First-principles data

- CaPd2Al (space group Pmmn): r2SCAN meta-GGA crystal density 5.804 g/cm³, mean nearest-neighbour (NN) spacing 2.669 Å, length of lattice vector a 4.246 Å, lattice constant b 6.781 Å, lattice parameter c 5.563 Å, average of the 14 shortest interatomic distances from the Ca site 3.290 Å
- Cs2NaAlBr6 (space group Fm-3m): r2SCAN meta-GGA crystal density 4.076 g/cm³, mean nearest-neighbour (NN) spacing 2.829 Å, length of lattice vector a 10.90 Å, average of the 6 shortest interatomic distances from the Al site 2.521 Å
- Ti3VRu4 (space group Im-3m): r2SCAN meta-GGA crystal density 8.772 g/cm³, mean nearest-neighbour (NN) spacing 2.640 Å, length of lattice vector a 6.098 Å, average bond length from V to its 8 closest atoms 2.640 Å, average bond length from Ti to its 8 closest atoms 2.640 Å
- InGa4P4Sb (space group Cm): HSE06 hybrid DFT crystal density 4.630 g/cm³, mean nearest-neighbour (NN) spacing 2.408 Å, length of lattice vector a 13.33 Å, lattice constant b 4.013 Å, lattice parameter c 9.832 Å, β (conventional cell) 119.3 deg
- Sc3RuGa3Ge2 (space group P-62m): r2SCAN meta-GGA crystal density 6.276 g/cm³, mean nearest-neighbour (NN) spacing 2.645 Å, length of lattice vector a 6.660 Å, lattice parameter c 4.066 Å, average of the 9 shortest interatomic distances from the Ru site 2.639 Å
- VZrCN (space group R-3m): DFT (PBEsol) crystal density 6.717 g/cm³, mean nearest-neighbour (NN) spacing 2.158 Å, length of lattice vector a 3.092 Å, lattice parameter c 30.13 Å, average of the 6 shortest interatomic distances from the Zr site 2.260 Å
- LaZnGe3 (space group I-4m2): DFT (PBEsol) crystal density 6.816 g/cm³, mean nearest-neighbour (NN) spacing 2.739 Å, length of lattice vector a 4.329 Å, lattice parameter c 10.97 Å, mean radius of the first coordination shell around the germanium site 2.604 Å
- LiGeP (space group R3m): r2SCAN meta-GGA crystal density 3.237 g/cm³, mean nearest-neighbour (NN) spacing 2.501 Å, length of lattice vector a 3.579 Å, lattice parameter c 15.33 Å, average of the 14 shortest interatomic distances from the Li site 3.205 Å